DFT results

formula & space group & case & method & remark & result \\
\hline
low-density amorphous InGaZnO4 (5.24 g/cm³) & - & O atom (of a hydroxyl; neighbours In at 2.20 Å (which has 6 O), In at 2.22 Å (6 O), In at 2.22 Å (6 O); H at 0.982 Å; 0.98 Å from the defect) at interstitial H (charge +1; as a hydroxyl; nearest metals Zn at 2.4 Å, Zn at 2.4 Å, In at 2.7 Å, In at 2.7 Å and In at 2.7 Å) & HSE06 ΔSCF on r2SCAN geometries & a learned potential made the glass; without the cell's charged background, about 0.2 eV higher per unit of positive charge & O 1s core-level binding energy shift relative to the O average in the defect-free film 1.38 eV \\
amorphous In-Ga-Zn oxide (In:Ga:Zn = 5:1:6) & - & O atom (neighbours Ga at 1.84 Å (which has 4 O), In at 2.13 Å (6 O), In at 2.27 Å (6 O); 3.88 Å from the defect) at an O vacancy holding one H (charge +1; as H on metal; the missing O was bonded to 1 In, 1 Ga and 1 Zn; nearest metals Ga at 1.8 Å, Zn at 2.0 Å, In at 2.5 Å, Zn at 3.3 Å and In at 3.8 Å) & r2SCAN ΔSCF & not checked against measurements; a learned potential made the glass; without the cell's charged background, about 0.2 eV higher per unit of positive charge & O 1s core-level binding energy shift relative to the O average in the defect-free film 0.11 eV \\
amorphous In-Zn-O with In:Zn = 1:1 & - & O atom (neighbours In at 2.12 Å (which has 6 O), In at 2.13 Å (6 O), In at 2.15 Å (6 O), In at 2.57 Å (5 O)), pristine, quenched model 2 & r2SCAN ΔSCF & not checked against measurements; a learned potential made the glass & O 1s core-level binding energy shift relative to the O average in the defect-free film -0.39 eV \\
corundum (aluminum oxide) & - & P on the Al site (PAl), charge 0, atom: O with 3 Al at 1.78 to 1.92 Å, 2.4 Å from the defect & r2SCAN ΔSCF & such values missed their lab check & O 1s XPS chemical shift relative to the defect-free host -1.10 eV; initial-state contribution to the O 1s core-level shift relative to the perfect crystal -0.87 eV; core-hole screening component of the oxygen 1s XPS chemical shift vs. the defect-free crystal -0.23 eV \\
rutile GeO2 & P42/mnm & Sb on Ge's site, charge +1, atom: O with 2 Ge at 1.89 Å and 1 Sb at 1.96 Å, 2.0 Å from the defect & HSE06 ΔSCF on r2SCAN geometries & such values missed their lab check & O 1s XPS chemical shift relative to the defect-free host 0.76 eV \\
amorphous InGaZnO_x (In/Ga/Zn molar ratio 4/1/1) & - & O atom (neighbours Zn at 1.99 Å (which has 3 O), In at 2.15 Å (6 O), In at 2.17 Å (6 O); 2.88 Å from the defect) at interstitial H (charge -1; as H on metal; nearest metals Zn at 1.6 Å, In at 1.8 Å, In at 3.0 Å, Ga at 3.2 Å and In at 3.2 Å) & r2SCAN ΔSCF & not checked against measurements; a learned potential made the glass; usually not the lowest form at this charge; without the cell's charged background, about 0.2 eV higher per unit of positive charge & O 1s core-level binding energy shift relative to the O average in the defect-free film -0.62 eV \\
clean Cu(111) surface & - & O atom (bonded to C; O-C 1.15 Å) of intact adsorbed tricarbonyl(1,3-cyclohexadiene)ruthenium, 1.14 nm⁻² coverage & RPBE ΔSCF on r2SCAN+rVV10 geometries & not checked against measurements; at best metastable, as a reacted form is lower & core-level O 1s binding-energy shift (relative to O bonded to C in gaseous Ru(chd)(CO)3, after adding the adsorbate-free surface's work function) -1.40 eV \\
4H-silicon carbide & P6_3mc & N–O defect pair (N_i–O_i), 4H polytype, charge +1, on the C site with 4 Si at 1.89 Å, atom: O with 1 C at 1.46 Å and 2 Si at 1.68 to 1.73 Å, part of the defect & HSE06 ΔSCF on r2SCAN geometries & such values missed their lab check & O 1s XPS chemical shift vs. O on the C site (q = +2) -0.39 eV \\
amorphous form of Ga2O3 & - & hydroxyl's O at interstitial H (charge -1; with two electrons trapped on metals) & LAK ΔSCF on r2SCAN geometries & a learned potential made the glass; without the cell's charged background, about 0.2 eV higher per unit of positive charge; most sites include a lasting rearrangement of the glass; most sites are probably less stable than at charge +1 & mean O 1s binding energy of 16 sites minus that of all O atoms in the defect-free film 0.74 eV; shift in O 1s core-electron binding energy (ΔCEBE) from the O average of the film without defects, minimum of 16 sites -0.07 eV; O 1s core-level binding energy shift relative to the O average in the defect-free film (maximum over 16 sites) 2.06 eV \\
amorphous InGaZnO_x (In/Ga/Zn molar ratio 1/1/4) & - & O atom (neighbours Ga at 1.85 Å (which has 4 O), Zn at 1.99 Å (4 O), Zn at 2.06 Å (4 O), Zn at 2.40 Å (4 O); 2.82 Å from the defect) at an O vacancy (charge 0; the missing O was bonded to 2 Ga and 1 Zn; nearest metals Ga at 1.4 Å, Ga at 1.6 Å, Zn at 1.7 Å, Ga at 3.1 Å and Ga at 3.5 Å) & HSE06 ΔSCF on r2SCAN geometries & not checked against measurements; a learned potential made the glass & O 1s core-level binding energy shift relative to the O average in the defect-free film 0.00 eV \\
amorphous In-Zn-O with In:Zn = 1:2 & - & O atom (of a hydroxyl; neighbours Zn at 2.04 Å (which has 4 O), In at 2.17 Å (4 O), In at 2.35 Å (6 O); H at 1.004 Å; 1.0 Å from the defect) at an O vacancy holding two H (charge +2; as one H on metal and a hydroxyl; the missing O was bonded to 2 In and 2 Zn; nearest metals Zn at 2.0 Å, In at 2.1 Å, In at 2.6 Å, Zn at 3.0 Å and Zn at 3.0 Å) & HSE06 ΔSCF on r2SCAN geometries & a learned potential made the glass; without the cell's charged background, about 0.2 eV higher per unit of positive charge & O 1s core-level binding energy shift relative to the O average in the defect-free film 1.65 eV \\
amorphous La2O3 on amorphous HfO2 & - & O atom (bonded to 2 Hf at 2.05 to 2.09 Å and 2 La at 2.47 to 3.07 Å; 0.4 Å into the amorphous HfO2 from the interface) in a stack & HSE06 ΔSCF & atoms' shifts narrowly missed their lab check; one small model of the interface; includes this model's interface dipole & O 1s binding energy shift relative to the average inside the amorphous La2O3 1.08 eV \\